BeCN2 [I-42d], (110) surface; r2SCAN+rVV10; ionization potential 6.82 eV
LuCuO3 [Pnma], (010) surface; r2SCAN+U; ionization potential 6.33 eV
beta-tantalum oxynitride [No. 14], (111̄) facet; DFT (r2SCAN); ionization potential 6.54 eV
Be₂CaAs₂ [No. 164], (011̄1) facet; DFT (r2SCAN); ionization potential 3.87 eV
NaHgAs [Fddd], (010) surface; r2SCAN+rVV10; ionization potential 3.65 eV
Tc₂BiKO₆ [No. 31], (100) facet; r2SCAN+rVV10; ionization potential 3.55 eV
Cu2Ge3O8 [C2/m], (100) surface; DFT (r2SCAN); ionization potential 6.21 eV
AuCu₂AsS₄ [No. 121], (101) facet; r2SCAN+rVV10; ionization potential 5.28 eV
Mo₃LaBa₃O₁₂ [No. 2], (001) facet; r2SCAN+U; ionization potential 2.84 eV
Mn₆O₆TeF₆ [No. 148], (0001) facet; DFT (r2SCAN); ionization potential 5.76 eV
P₃O₇ [No. 62], (100) facet; r2SCAN+rVV10; ionization potential 7.56 eV